DFT results

Formula, Symmetry, Theory, Bulk modulus B [GPa]
NbRuNiAl, "I-4m2, tetragonal", PET-OMat-S (machine-learned potential), 196
TaPt2Ni, I-4m2, DFT (PBEsol), 277
YCuSe2, "C2/m, monoclinic", DFT (PBEsol), 58
BaSrZn2SiSn, "P3m1, trigonal", DFT (PBEsol), 46
cotunnite-type CaH2, Pnma, PET-OMAD-S (machine-learned potential), 48
TiCuAl4, "P3m1, trigonal", DFT (PBEsol), 97
NbMo2AlC2, "P63/mmc, hexagonal", SevenNet-0 (machine-learned potential), 187
Ag2TlGaO4, "P-3m1, trigonal", MACE-MPA-0 (machine-learned potential), 104